| Crystal | Case | Method | Widest angle at iron between Fe–C and Fe–N bonds [deg] |
|---|---|---|---|
| gaseous Fe(CO)4(NH3) | name: amminetetracarbonyliron | ωB97X-D3(BJ) | 180 |